Ni(dmap) adsorbed on Al/Ni-terminated NiAl(110) precovered with 5.3 Al(CH3) per nm², 0.94 nm² cell, dmap: 1-dimethylamino-2-propoxide | rev-vdW-DF2 | Ni–N bond length in the adsorbate: 2.06 Å | longest C–N bond in the adsorbed species: 1.48 Å